First-principles data

1. RbNaPb2Bi2 [P3m1]: r2SCAN+SOC V/N 38.6 Å³/atom
2. Mg2HgZnS4 [Cm], -3% biaxial strain in the (010) plane: PBEsol+D3(BJ) V/N 21.2 Å³/atom
3. Ge3Si6C [R3m]: PET-OMAD-S (machine-learned potential) V/N 18.6 Å³/atom
4. Nb₃Co₂PdSi₃ [P3m1, trigonal]: PBEsol V/N 15.6 Å³/atom
5. GeCO4 [I-4]: SevenNet-l3i5 (machine-learned potential) V/N 11.4 Å³/atom
6. In₄GaB₂P₇ [Imm2, orthorhombic], +1% biaxial strain in the (010) plane: PET-MAD-S 1.6+D3(BJ) (machine-learned potential) V/N 20.2 Å³/atom
7. TiNbRh₆Ga₄ [Cmmm, orthorhombic]: PBEsol V/N 13.9 Å³/atom
8. La4Ag5Au [Amm2]: HSE06 V/N 26.6 Å³/atom
9. Ga₂Al₂NP₃ [Cm, monoclinic], +2% biaxial strain in the (100) plane: HSE06 V/N 18.1 Å³/atom
10. C₆H₁₄N₄O₄Te₂ [P1̄, triclinic]: r2SCAN+D3(BJ) V/N 11.7 Å³/atom
11. Zr₃VSe₈ [R3̄m, rhombohedral]: rVV10 V/N 25.5 Å³/atom
12. Ni₅Pt₃ [I4̄m2, tetragonal]: r2SCAN V/N 12.5 Å³/atom